Formula, Symmetry, Method, Largest principal refractive index at 532 nm
BaO6PbTi2, No. 107, "r2SCAN with the gap of HSE06, with independent particles", 2.41